Calculated properties

Q: What does transition-state theory on r²SCAN+rVV10 give for tricarbonyl(trimethylenemethane)ruthenium adsorbed on a full inhibitor layer of octylphosphonic acid (bound by OctPO3H2 + OH* → PC8H18O3* + H2O; 0.7 per nm²) on methylated amorphous SiO2 (a model of SiOCH), with 2.8 Si-CH3 and 1.4 OH per nm² (1.45 nm² cell) (remark: not checked against measurements; one patch of a glass that a learned potential made; the slab may have a lower form; with estimated vibrations)?
A: The Arrhenius activation energy of molecular desorption (250 °C) is 0.52 eV, the log10 of the prefactor of molecular desorption in s⁻¹ (250 °C) is 17.6, the log10 of the rate constant of molecular desorption in s⁻¹ (150 °C) is 11.3 and the log10 of the rate constant of molecular desorption in s⁻¹ (250 °C) is 12.5.

Q: What does transition-state theory on r²SCAN+rVV10 give for (diethylamino)trimethylsilane adsorbed on clean (110) surface of tungsten (slab cell with a surface area of 1.13 nm²)?
A: The Arrhenius activation energy of molecular desorption (250 °C) is 1.16 eV, the log10 of the prefactor of molecular desorption in s⁻¹ (250 °C) is 19.0, the log10 of the rate constant of molecular desorption in s⁻¹ (150 °C) is 5.2, the log10 of the rate constant of molecular desorption in s⁻¹ (250 °C) is 7.9, the log10 of the rate constant of molecular desorption in s⁻¹ (350 °C) is 9.6 and the log10 of the rate constant of molecular desorption in s⁻¹ (450 °C) is 10.9.

Q: What does transition-state theory on optB88-vdW//r²SCAN+rVV10 give for RuO4 adsorbed on a full inhibitor layer of 2,2,6,6-tetramethyl-3,5-heptanedione (enol) (bound by Hthd + NH2* → C11H19O2* + NH3; 1.7 per nm²), less one molecule per cell, on a-Si3N4 with 4.3 NH2/nm² and 4.3 NH/nm² (slab cell with a surface area of 1.16 nm²) (remark: not checked against measurements; one patch of a glass that a learned potential made; the reference layer relaxed to a lower form; the slab has a lower form; with estimated vibrations)?
A: The Arrhenius activation energy of molecular desorption (250 °C) is 0.78 eV, the log10 of the rate constant of molecular desorption in s⁻¹ (150 °C) is 6.1, the log10 of the rate constant of molecular desorption in s⁻¹ (250 °C) is 7.9 and the log10 of the rate constant of molecular desorption in s⁻¹ (350 °C) is 9.1.

Task: estimate the transition-state theory on optB88-vdW//r²SCAN+rVV10 result for dichlorobis(cyclopentadienyl)hafnium adsorbed on a full inhibitor layer of aniline (bound by aniline + OH* → C6H6N* + H2O; 4.2 per nm²), less one molecule per cell, on amorphous HfO2 with 6.7 OH per nm² (1.19 nm² cell) (remark: not checked against measurements; one patch of a glass that a learned potential made; with estimated vibrations).
Answer: Arrhenius activation energy of molecular desorption (250 °C) 0.99 eV, log10 of the rate constant of molecular desorption in s⁻¹ (150 °C) 5.8, log10 of the rate constant of molecular desorption in s⁻¹ (250 °C) 8.1 and log10 of the rate constant of molecular desorption in s⁻¹ (350 °C) 9.6

Q: What does transition-state theory on r²SCAN+rVV10 give for AlCl3 adsorbed on a full inhibitor layer of (dimethylamino)trimethylsilane (bound by SiMe3(NMe2) → SiC5H14N* + ½ H2; 1.9 per nm²), less one molecule per cell, on clean (0001) surface of ruthenium (slab cell with a surface area of 1.57 nm²) (remark: not checked against measurements; with estimated vibrations)?
A: The Arrhenius activation energy of molecular desorption (250 °C) is 2.90 eV, the log10 of the prefactor of molecular desorption in s⁻¹ (250 °C) is 17.1, the log10 of the rate constant of molecular desorption in s⁻¹ (150 °C) is -17.5, the log10 of the rate constant of molecular desorption in s⁻¹ (250 °C) is -10.9 and the log10 of the rate constant of molecular desorption in s⁻¹ (350 °C) is -6.4.

Q: What does transition-state theory on HSE06-D3(BJ)//r²SCAN+rVV10 give for trimethoxy(phenyl)silane adsorbed on a-Al2O3 with a surface OH coverage of 7.2 per nm² (slab cell with a surface area of 2.22 nm²) (remark: not checked against measurements; one patch of a glass that a learned potential made; the slab has a lower form)?
A: The Arrhenius activation energy of molecular desorption (250 °C) is 1.58 eV, the log10 of the rate constant of molecular desorption in s⁻¹ (150 °C) is 2.1, the log10 of the rate constant of molecular desorption in s⁻¹ (250 °C) is 5.7, the log10 of the rate constant of molecular desorption in s⁻¹ (350 °C) is 8.1 and the log10 of the rate constant of molecular desorption in s⁻¹ (450 °C) is 9.9.